Simulation summary

* tetragonal Cd2SeTe (P-4m2, tetragonal): r2SCAN+rVV10 volume 31.4 Å³ per atom
* monoclinic DyP2Se6Tl (P21, monoclinic): r2SCAN+rVV10 volume 25.8 Å³ per atom
* orthorhombic IrO4Pt (Cmmm, orthorhombic): r2SCAN volume 10.8 Å³ per atom
* tetragonal Ir2SSnTi2 (I-42d, tetragonal): r2SCAN volume 17.8 Å³ per atom